{"formula": "Th2ZnGa3", "sg": "Fmmm, orthorhombic", "xc": "DFT-PBEsol", "calculated electronic band gap [eV]": 0.00}
{"formula": "Al2SbAs", "sg": "I-42d, tetragonal", "case": "neutral Al vacancy defect (VAl)", "xc": "r2SCAN+rVV10", "net moment change per monovacancy (ΔM_vac) [μB]": 0.00}